Calculated properties

We ran r2SCAN with semicore states on a Ga atom (bonded to 5 O at 1.86 to 2.18 Å) in a-InGaZnO<sub>4</sub> model prepared by cooling at 270 K/ps (no defects, quench #7) (remark: such values missed their lab check; a learned potential made the glass) and found that its ⁷¹Ga C_Q is -17.9 MHz.